Computed values

When a substitutional I impurity at the At site (I(At)) in FrAt [Pm-3m, No. 221] (substitution level 1/16) is calculated with HSE06, the calculated widest DOS gap near the Fermi level EF is 3.456 eV and the calculated energy gap between occupied and unoccupied states is 3.456 eV.
We ran r²SCAN on Zn substituting for Ga in CuGaSiSe4 [I-4] (1 in 5) and found that its calculated widest DOS gap near the Fermi level EF is 1.957 eV and its calculated energy gap between occupied and unoccupied states is 0.000 eV.
We ran HISS on Sc substituting for Ca in a sheet of CaS2O6 (1 in 4) and found that its calculated widest DOS gap near the Fermi level EF is 5.361 eV, its calculated energy gap between occupied and unoccupied states is 2.809 eV, its total spin moment per cell is 1 μ_B and its highest spin moment of any atom is 0.731 μ_B.
We ran CAM-B3LYP on Hf2Ge3SiN8 [Cm] and found that its calculated widest DOS gap near the Fermi level EF is 5.337 eV and its calculated energy gap between occupied and unoccupied states is 5.337 eV.
When Hf3Ti3TeS5Se6 [P31m, No. 157] (middle dopant pair) is calculated with HSEsol, the calculated widest DOS gap near the Fermi level EF is 0.387 eV and the calculated energy gap between occupied and unoccupied states is 0.387 eV.
When neutral H at an interstitial site (H(i)) in YCuSe2 [P3m1, No. 156] (36-atom supercell) is calculated with HSE06, the calculated widest DOS gap near the Fermi level EF is 1.174 eV, the total spin moment per cell is 1 μ_B and the highest spin moment of any atom is 0.254 μ_B.
When a neutral Br vacancy (V(Br)) in KSrBr3 [R-3, No. 148] (30-atom supercell) is calculated with HSE06, the calculated widest DOS gap near the Fermi level EF is 4.140 eV, the calculated energy gap between occupied and unoccupied states is 0.641 eV, the total spin moment per cell is 1 μ_B and the highest spin moment of any atom is 0.054 μ_B.
We ran HSE06 on Na2SnBr4 [Cmmm] and found that its calculated widest DOS gap near the Fermi level EF is 3.378 eV and its calculated energy gap between occupied and unoccupied states is 3.378 eV.